Simulation summary

bond scission in a free Fe(CO)4(OH2) molecule to form Fe(CO)3(OH2) and CO was studied in r²SCAN-D4//ωB97X-D3(BJ) (remark: not checked against measurements; the double hybrid and the other functionals disagree), where its BDE(0 K) equals 1.32 eV.
Within ωB97M-V//ωB97X-D3(BJ), the gas-phase dissociation GeMeF2 → GeMeF + F (remark: not checked against measurements) is found to have a BDE(0 K) of 3.80 eV.
bond scission in a free GaH3(PH3) molecule to form GaH3 and PH3 was studied in ωB97M-V//ωB97X-D3(BJ) (remark: not checked against measurements), where its BDE(0 K) equals 0.43 eV.
the gas-phase dissociation IrCp(NCMe) → IrCp + MeCN (NCMe: acetonitrile) was studied in ωB97M-V//ωB97X-D3(BJ) (remark: not checked against measurements), where its BDE(0 K) equals 1.68 eV.